monoclinic Y8As3S4 (C2/m), neutral sulfur-site vacancy (V(S)) by r2SCAN → vacancy-induced change in total magnetic moment 0.00 μB